Computed values

- Cu2O [#224], Na_Cu-Va_Cu, charge -1, atom: Na with 4 O at 2.25 to 2.26 Å and 4 Cu at 2.82 to 2.83 Å, part of the defect: DFT (r2SCAN) ground-state q_Bader(Na) 0.85 e